Au$_4$Zn$_2$In intermetallic in No. 63 | r²SCAN | interband contribution to ε$_2$ at 3 eV 5.7 | interband contribution to ε$_2$ at 5 eV 3.9
Li$_8$CuN$_3$ (lithium copper nitride) in No. 12 | r²SCAN shifted to the HSE06 gap | refractive index n (λ → ∞) 2.30 | high-frequency dielectric constant 5.29 | optical constant n at 589 nm 2.68 | birefringence Δn at long wavelengths 0.291 | birefringence at a wavelength of 589 nm 0.642 | photon energy hν at the 1 per micron onset of direct absorption 2.11 eV
Pd$_4$Al intermetallic in No. 198 | r²SCAN | bulk modulus B 177 GPa
RbKGeS$_3$ in No. 12 | HSE | calculated band-gap energy 3.30 eV